Calculated properties

- Ca3MoO6(0 1 1) slab (P21/c, no. 14): r²SCAN surface energy σ 1.10 J/m²
- Ca2CdP2 (Cmc21, no. 36): r²SCAN magnetic moment 0.00 μ_B/atom
- YZnGa (P63/mmc, no. 194): r²SCAN bulk modulus B 80 GPa
- ScCoNiSn (F-43m, no. 216): r²SCAN enthalpy of formation -0.47 eV atom⁻¹
- hexagonal ErInO3: r²SCAN enthalpy of formation -2.90 eV atom⁻¹
- Zr6NiTe2 (P-62m, no. 189): r²SCAN enthalpy of formation -0.66 eV atom⁻¹
- CrRuP (Pnma): r²SCAN elongation of the equilibrium morphology 1.09, flatness of the equilibrium crystal habit 1.01, percentage area of the main crystallographic form in the equilibrium habit 39 %, weighted surface energy of the Wulff shape 1.966 J/m², energy of formation for a particle 5 nanometres in size -0.420 eV atom⁻¹, particle sphericity from the Wulff construction 0.95
- TbCuGa2 (Cmcm): r²SCAN average volume per atom 17.6 Å³ per atom
- Zr3TlC (Pm-3m, no. 221): r²SCAN volumetric mass density 8.52 g/cm^3, signed distance to the hull of all other phases (positive above) 71 meV per atom, cohesion energy 5.89 eV atom⁻¹, density of states at the Fermi energy 0.52 per eV per atom
- Sb3AsTe3 (R3m, no. 160): r²SCAN enthalpy of formation -0.06 eV atom⁻¹
- Y2AsO (R-3m, no. 166): r²SCAN bulk modulus B 106 GPa
- Ag3BiTe4 (P-1): r2SCANh theoretical energy gap 0.41 eV
- Y16FeW7O48 (P1, no. 1): r2SCAN0 (remark: the magnetic order is undecided) magnetic moment 0.06 μ_B/atom
- GdScGe2O7 (C2, no. 5): HSE06 theoretical smallest direct gap 5.78 eV, theoretical E_gap with SO coupling 5.78 eV
- MnIr2 (I4/mmm): r²SCAN volumetric mass density 17.60 g/cm^3, signed distance to the hull of all other phases (positive above) 49 meV per atom, cohesion energy 6.10 eV atom⁻¹, density of states at the Fermi energy 0.68 per eV per atom
- Co2Al5 (P63/mmc): r²SCAN majority-minus-minority spin polarisation of the current 0.00 %, lowest Drude plasma frequency in any crystal direction 1.77 eV, maximum directional plasma frequency ω_p,max 2.47 eV, electron mean free path–resistivity product λρ_0 46.2 10⁻¹⁶ Ω m², resistivity times electron mean free path along the axis where the product is smallest 39.8 10⁻¹⁶ Ω m², ρ × λ (worst-case axis) 67.8 10⁻¹⁶ Ω m²
- Sn8O8(TeO4)(SO4)7 (C2, no. 5), carriers: electrons: HSE06 with spin-orbit coupling where it matters, over all directions electron effective mass 0.94 m_0
- IrGa3(2 0 1) slab (P42/n, no. 86): r²SCAN (remark: perhaps lowered by a distortion) surface energy σ 0.87 J/m²
- Ga4GeSb2Te (I-42m, no. 121): the study of doping limits (r2SCAN, against HSE06's band edges) n-type Fermi-level pinning position below the conduction band edge 0.455 eV, p-type Fermi level limit above E_v -0.05 eV
- Bi2Mn13Al4Si2O28 (C2/m): r2SCAN+U E_f(V_O) at the surface 5.78 eV
- InAsTe3 (Cmc21, no. 36): r2SCAN+rVV10 barrier height for layer gliding 2.37 meV Å⁻²
- ScMo (Pm-3m, no. 221): r2SCAN+rVV10 maximum local magnetic moment 1.30 μ_B, magnetic polarization J 0.00 T, magnitude of the spin polarisation of the Fermi-level density of states 0.00 %, min(E_non-FM) − E_FM -15 meV per magnetic atom
- LaNiZn4 (P-6m2, no. 187): r²SCAN rigidity modulus 42 GPa, modulus of elasticity in tension 109 GPa
- triclinic CaSi2O5, Br at an interstitial site: the study of a defect (r2SCAN, against HSE06's band edges, with one trapped carrier's self-interaction removed) defect formation energy E_f (E_F at midgap, most favorable chemical potentials) 6.42 eV, ΔE_f of the interstitial (E_F at mid-gap, μ of the pure element) 5.34 eV
- diopside (CaMgSi2O6) (C2/c): HSEsol theoretical energy gap 7.02 eV
- Hf2ON2 (P1, no. 1), Ag at an interstitial site: r2SCAN, against HSE06's band edges defect donor level below the conduction band edge 0.45 eV, acceptor ionization energy 2.66 eV, deepest defect energy level (above the VBM or below the CBM, whichever is closer) 0.53 eV
- mullite-type Bi2Ga4O9: r²SCAN clamped-ion permittivity ε_∞ computed with the r2SCAN functional 4.30
- Nb2S (C2/m), (001) surface: RPBE DFT (RPBE) adsorption energy for N* -0.13 eV
- Nb2NiSi2 (Immm, no. 71): r²SCAN average volume per atom 14.1 Å³ per atom
- HfTa3Si2 (Fmm2, no. 42): r²SCAN average energy of a set of vacancies 2.65 eV
- Ga3W(NO2)4(NO3)16 (P1, no. 1): r2SCAN+rVV10 enthalpy of formation -0.45 eV atom⁻¹
- CaGdO2(0001) slab (R-3m, no. 166): r2SCAN+rVV10 WF 3.58 eV